compound, theory, remark, harmonic free energy of adsorption at 10 Pa (200 °C) [eV], harmonic free energy of adsorption at 10 Pa (300 °C) [eV], harmonic free energy of adsorption at 10 Pa (400 °C) [eV]
CH3NH2 adsorbed on the Si-terminated Mo3Si(110) surface, rev-vdW-DF2, this method missed its lab check on binding energies, 0.02, 0.27, 0.52
SiFI3 adsorbed on Si-terminated tetragonal MoSi2(112), rev-vdW-DF2, this method missed its lab check on binding energies; an adsorbate has partly split, -0.61, -0.36, -0.12
SiCl3N(CH3)2 adsorbed on Si-terminated TiSi(210) (axes b < c < a), optB88-vdW//rev-vdW-DF2, the same calculation in rev-vdW-DF2 missed its lab check on binding energies, 0.34, 0.61, 0.87
CO adsorbate on Co(0001), r2SCAN+rVV10//rev-vdW-DF2, the same calculation in rev-vdW-DF2 missed its lab check on binding energies, -0.56, -0.34, -0.11